Simulation summary

La₄SrSe₅(001) surface [I4/mmm] (15.1 Å thick layer) was studied in r2SCAN+D3(BJ) (remark: doubtful: it includes the strain energy of another functional's geometry), where its surface energy equals 0.72 J/m2.
RhGdSi(110) surface [Pnma] (3.7 Å thick layer) was studied in HSE06 (remark: doubtful: it includes the strain energy of another functional's geometry), where its surface energy equals 1.66 J/m2.
Within BEEF-vdW, Zn₃CuNb₂(101̄0) surface [P6₃/mmc] (8.7 Å thick layer) (remark: doubtful: it includes the strain energy of another functional's geometry) is found to have a surface energy of 1.79 J/m2.
Within r2SCAN, the (11-20) surface of RhNi2Te6 [P-31m] (13.4 Å film) is found to have a surface energy of 0.59 J/m2.
Na₂K₃RbAs₂(112̄0) surface [P3m1] (10.6 Å thick layer) was studied in PET-OMat-S (machine-learned potential), where its surface energy equals 0.25 J/m2.
SnInAu₂(112̄0) surface [R3m] (4.0 Å thick layer) was studied in LDA (remark: doubtful: it includes the strain energy of another functional's geometry), where its surface energy equals 0.91 J/m2.
The (100) surface of Cs2OsO2Cl4 [I4/mmm] (14.4 Å film) was studied in PBEsol, where its surface energy equals 0.09 J/m2.
AlInBP₃(100) surface [Pmn2₁] (11.1 Å thick layer) was studied in HSE06, where its surface energy equals 0.59 J/m2.
Within HSE12s, the (100) surface of NbPt6Ni2 [C2/m] (16.5 Å film) (remark: doubtful: it includes the strain energy of another functional's geometry) is found to have a surface energy of 1.77 J/m2.
Within PBEsol, rhombohedral holmium oxyfluoride(101̄1) surface (6.4 Å thick layer) is found to have a surface energy of 0.86 J/m2.
tetragonal zirconium trialuminide(100) surface (10.0 Å thick layer) was studied in LDA (remark: doubtful: it includes the strain energy of another functional's geometry), where its surface energy equals 1.95 J/m2.
Within PBEsol+U, the (11-20) surface of CuCoS2 [R-3m] (14.9 Å film) (remark: doubtful: it includes the strain energy of another functional's geometry) is found to have a surface energy of 0.84 J/m2.
Within BEEF-vdW, Sr₄SbBr₅(010) surface [C2/m] (9.2 Å thick layer) (remark: doubtful: it includes the strain energy of another functional's geometry) is found to have a surface energy of 0.40 J/m2.
Within HSE06, the (001) surface of BaAuGa [P213] (10.4 Å film) (remark: doubtful: it includes the strain energy of another functional's geometry) is found to have a surface energy of 0.73 J/m2.
zinc metatitanate(010) surface [Cmc2₁] (6.8 Å thick layer) was studied in SevenNet-l3i5 (machine-learned potential), where its surface energy equals 0.32 J/m2.
Within r2SCAN+D3(BJ)+SOC, the (110) surface of MgHfPtZn [F-43m] (4.5 Å film) (remark: doubtful: it includes the strain energy of another functional's geometry) is found to have a surface energy of 1.76 J/m2.